Computed values

compound & space group & case & method & remark & result \\
\hline
Hg2Cd2ZnSe5 & I-4m2 & holes & r2SCAN+SOC & The undoped crystal's own electrons and holes change the coefficient by 10 μV/K or more up to 10¹⁹ per cm³ at 600 K and up to 10²⁰ at 900 K, and the second set's often at heavier doping and lower temperature too. Those values, of which some even have their sign reversed, hang on the gap, and on giving electrons and holes the same relaxation time. r2SCAN usually makes a gap too narrow. HSE06 gives these bands a gap of 0.68 eV & thermopower at 300 K for a doping level of 1e+18 cm⁻³ 461 μV K⁻¹; thermopower at 300 K for a doping level of 1e+19 cm⁻³ 282 μV K⁻¹; thermopower at 300 K for a doping level of 1e+20 cm⁻³ 134 μV K⁻¹; thermopower at 300 K for a doping level of 1e+21 cm⁻³ 42 μV K⁻¹ \\
SrAl2Se2S2 & Cccm & - & r2SCAN+rVV10 & - & rms displacement u$_{rms}$ of Sr along [100] at T = 298 K 0.130 angstrom; square root of the b-axis mean-square displacement of Sr at 298 K 0.101 angstrom; u$_{rms}$ of Sr along c at 298 K 0.111 angstrom; rms displacement u$_{rms}$ of Al along [100] at T = 298 K 0.081 angstrom; square root of the b-axis mean-square displacement of Al at 298 K 0.107 angstrom; u$_{rms}$ of Al along c at 298 K 0.108 angstrom \\
spinel Y$_2$ZnSe$_4$ & - & conduction electrons & r2SCAN+SOC & The undoped crystal's own electrons and holes change the coefficient by 10 μV/K or more up to 10¹⁸ per cm³ at 600 K and up to 10¹⁹ at 900 K, and the second set's often at heavier doping and lower temperature too. Those values hang on the gap, and on giving electrons and holes the same relaxation time. r2SCAN usually makes a gap too narrow. HSE06 gives these bands a gap of 0.91 eV & maximum PF/τ at 300 K 1.8 ×10¹⁰ W/(m K² s); maximum PF/τ at 600 K 5.0 ×10¹⁰ W/(m K² s); maximum PF/τ at 900 K 9.0 ×10¹⁰ W/(m K² s) \\
monoclinic TlBa$_2$(OH)$_7$ & C2/c & - & r²SCAN & - & specific heat at constant volume at 298 K 0.453 J g⁻¹ K⁻¹ \\
trigonal hafnium zirconium nitride (HfZr$_2$N$_3$) & P$\bar{3}$m1 & - & r²SCAN & - & DOS at E$_F$ with SOC 0.32 per eV per atom; cohesive energy with SOC 7.18 eV/atom \\
monoclinic BaAg$_2$SnSe$_2$S$_2$ & C2 & - & r2SCAN and r2SCAN+rVV10 & - & ε(0) 12.2 \\
monoclinic potassium aluminum fluoride (KAlF$_4$) & P2$_1$/m & holes & HSE06+SOC & The holes are so heavy that they may hop rather than move in bands, which the calculation assumes & thermopower at 900 K for a doping level of 1e+18 cm⁻³ 867 μV K⁻¹; thermopower at 900 K for a doping level of 1e+19 cm⁻³ 669 μV K⁻¹; thermopower at 900 K for a doping level of 1e+20 cm⁻³ 470 μV K⁻¹; thermopower at 900 K for a doping level of 1e+21 cm⁻³ 271 μV K⁻¹ \\
triclinic FeSi$_4$As$_4$ & P1 & - & r²SCAN & - & ε$_∞$ 16.1; ε$_{ion}$ 3.08; refractive index 4.01; linear birefringence 0.231; optical reflectivity at photon energies below E$_g$ 0.361; electronic polarizability α$_e$ 32.2 Å³ per formula unit \\